Computed values

* T-phase (P42/nmc) HfO2 (110) film with 6 layers of metal ions and vacuum on both sides, symmetry-restricted bare slab, Miller indices for a 3.6 × 3.6 × 5.2 Å cell: r2SCAN+rVV10 (remark: the same calculation in HSE06 missed its lab check; keeps its phase only while its symmetry is held; the k-mesh can miss a band edge) E_vac − E_VBM(bulk) averaged over both surfaces 8.30 eV
* free-standing ZrO2 slab (parent phase: cubic Fm-3m, orientation: (111), cation layers: 3), adsorbates: none, symmetry: constrained: HSE06 on r2SCAN+rVV10 geometries (remark: not checked against measurements; keeps its phase only while its symmetry is held; the k-mesh can miss a band edge) ionisation energy I (mean of top and bottom faces) 7.86 eV, E_ea averaged over the two sides 2.60 eV, calculated energy band gap (counting any surface states) 5.3 eV
* T-phase (P42/nmc) HfO2 (101) film with 6 layers of metal ions and vacuum on both sides, indexed on a 3.6 × 3.6 × 5.2 Å cell, bare, doped with 1 La for Hf and 1 F for O per 45 Å² cell, dopants in the middle layers: one-shot HSE06 on r2SCAN+rVV10 orbitals and geometries (remark: not checked against measurements; the doped film is only metastable; the k-mesh can miss a band edge) IE (higher-E_vac face) 8.06 eV, IP (surface with the lower vacuum level) 7.77 eV, electron affinity of the surface with the higher vacuum level 2.33 eV, electron affinity (EA) on the lower-vacuum-level side 2.04 eV, calculated energy band gap (counting any surface states) 5.7 eV
* freestanding (011)-oriented Hf0.5Zr0.5O2 thin film 8 cation layers thick, cut from the ferroelectric orthorhombic Pca2_1 phase, polar axis c, Hf and Zr in alternate planes, with 1 × (O replaced by N on the positive face and O replaced by F on the negative face) per 37 Å² cell: r2SCAN+rVV10 (remark: not checked against measurements; the k-mesh can miss a band edge) ionization energy at the positive polar face 5.94 eV, IP on the negative side of the polarization 6.12 eV, electron affinity E_vac − E_C on the side with positive bound polarization charge 2.06 eV, electron affinity χ of the negatively poled surface 2.24 eV, calculated energy band gap (counting any surface states) 3.9 eV